First-principles data

Sc2ZnSnO6 [P-6m2, hexagonal] by MACE-MPA-0 (machine-learned potential) -> shear modulus (Hill average) 23.46 GPa, Young's modulus (Hill average) 66.79 GPa, elastic constant C11 186.6 GPa, elastic constant C12 173.4 GPa, elastic constant C13 113.8 GPa, elastic constant C33 164.7 GPa
HfSi [Cmmm, orthorhombic] by WC -> lowest optical phonon at the zone centre (negative if imaginary) 84.17 cm⁻¹
AlCNi3 [Pm-3m, cubic], +3% uniaxial strain along [110] by LDA -> calculated band gap 0.00 eV
RuNi [P4/mmm, tetragonal], +1.5% shear strain between [001] and [100] by WC -> density of states within about 0.2 eV of the Fermi level 1.377 states/eV per atom, mean Fermi velocity 3.697 10⁵ m/s, energy relative to the unstrained cell 1.608 meV/atom, shear stress 2.863 GPa
ScLuIn2O6 [P-3m1, trigonal] by AM05 (remark: doubtful: it includes the strain energy of another functional's geometry) -> energy of formation -2.44 eV per atom
Ce2YScO6 [P3m1, trigonal], at 2 GPa by PBEsol -> change in volume -1.434 %
WPt [Pmma] by LDA -> density of states within about 0.2 eV of the Fermi level 0.648 states/eV per atom, mean Fermi velocity 4.018 10⁵ m/s
ordered W0.5Mo0.5S2 [P-6m2, hexagonal], -1.5% biaxial strain in the (0001) plane by PBE+D3(BJ) -> mean electron mass 0.50 electron masses
Cd3Be3S5Se [P3m1, trigonal], +1% uniaxial strain along [0001] by PBEsol -> calculated band gap 1.51 eV
B6N5P [Cm, monoclinic], +1% biaxial strain in the (010) plane by r2SCAN+D3(BJ)-ATM -> mean electron mass 0.45 electron masses
hcp Ti, +2.4% biaxial strain in the (0001) plane by LDA (VWN) -> density of states within about 0.2 eV of the Fermi level 1.123 states/eV per atom
Sn2GeSe6 [P-31m, trigonal] by HSEsol -> calculated smallest direct gap 1.033 eV